{"compound": "nickel trialuminide", "space_group": "No. 63", "method": "r2SCAN", "EFG tensor eigenvalue Vzz for Ni [×10²¹ V/m²]": -2.58, "EFG asymmetry parameter η at the Ni site": 0.40, "size of the Ni NMR quadrupolar coupling CQ [MHz]": 10.1, "Ni NQR frequency ν_NQR (highest line) [MHz]": 5.19}
{"compound": "BaCu2HfS4", "space_group": "No. 23", "method": "r2SCAN", "EFG tensor eigenvalue Vzz for S [×10²¹ V/m²]": 3.97, "EFG asymmetry parameter η at the S site": 0.38, "size of the S NMR quadrupolar coupling CQ [MHz]": 6.67, "S NQR frequency ν_NQR (highest line) [MHz]": 3.41}